{"formula": "Rb3TlCu2Nb2O2Te6", "sg": "P21, monoclinic", "case": "antimony at the tellurium position", "xc": "derived from HSE06, and from the study of a defect (r²SCAN, against HSE06's band edges, with one trapped carrier's self-interaction removed)", "ΔE between dopant acceptor level EA and nearest band edge [eV]": 0.97}
{"formula": "Be2GaPN4", "sg": "I-4, tetragonal", "case": "lithium at the beryllium position", "xc": "derived from HSE06, and from the study of a defect (r²SCAN, against HSE06's band edges, with one trapped carrier's self-interaction removed)", "ΔE between dopant acceptor level EA and nearest band edge [eV]": 0.95}